Computed values

S$_4$Se$_2$Ti$_3$ (space group Cm, monoclinic) by optB88-vdW => density of states within about 0.2 eV of the Fermi energy 0.215 states/eV per atom
GeRh$_2$Zn (space group P4/mmm, tetragonal) by DFT-HSE06 => C$_{13}$ 150.4 GPa, C$_{33}$ 261.7 GPa, C$_{44}$ 40.56 GPa, ν$_H$ 0.380, isotropic aggregate V$_P$ 5.029 km s⁻¹, polycrystalline shear wave velocity 2.213 km s⁻¹
wurtzite MgTe, biaxially strained by -1.5% in the (0001) plane by HSE12s => softest optical mode frequency at q = 0 (negative if unstable) 40.51 1/cm
Al$_3$Cu$_2$HfNiTi$_2$ (space group Amm2, orthorhombic) by r2SCAN+rVV10 => E$_{form}$ -0.46 eV per atom
Ca$_3$Mn$_2$O$_5$ (space group Immm, orthorhombic) by rVV10 (remark: doubtful: it includes the strain energy of another functional's geometry) => E$_{form}$ -2.58 eV per atom
ordered InSn$_{0.5}$Ge$_{0.5}$S$_2$ (space group P2/m, monoclinic) by DFT-PBEsol (remark: without LO-TO splitting) => highest Γ-point phonon frequency 212 1/cm
HfVSi2C4 (space group P3m1) by DFT-HSE06 (remark: without LO-TO splitting) => highest Γ-point phonon frequency 906 1/cm
Ti7Au (space group P4/mmm) by mBEEF => mean atomic volume 16.9 Å³ per atom